According to r²SCAN, Pd3Ag4Au (Immm) has a resistivity–mean free path product along the worst axis of 14.0 ×10⁻¹⁶ Ω m².
At the r²SCAN level, CaMgSi2 (Pnma) shows a bare Drude plasma energy of 2.19 eV, a lowest volume plasmon energy Ep of 14.05 eV, a solar absorptance αs (opaque) of 53 %, a luminous transmittance T_lum for a 10 nm thin film of 32 %, a width of the photon-energy range with hyperbolic dispersion of 0.00 eV and an average imaginary part of the interband relative permittivity (800–2500 nm) of 23.